First-principles data

Within one-shot HSE06 on r²SCAN+rVV10 orbitals and geometries, a freestanding (010)-oriented HfO₂ thin film 5 cation layers thick, cut from the ferroelectric orthorhombic Pca2_1 phase (polar axis along c, clean surfaces) (remark: not checked against measurements; it may have no barrier to the lower form; only metastable; the k-mesh can miss a band edge) is found to have an electron affinity E_ea of the termination with the higher vacuum energy, using the bulk conduction band edge of 2.32 eV and a χ (bulk CBM, lower-E_vac side) of 2.25 eV.